Simulation summary

HfTi$_{3}$O$_{8}$ (space group Cm) by HISS → theoretical widest gap near the Fermi level 4.568 eV, theoretical gap between filled and empty levels 4.568 eV